First-principles data

DFT (r2SCAN) gives 2H-silicon carbide [P63mc] (remark: doubtful: it includes the strain energy of another functional's geometry) a total energy with respect to the Imm2 structure of -692.6 meV atom⁻¹.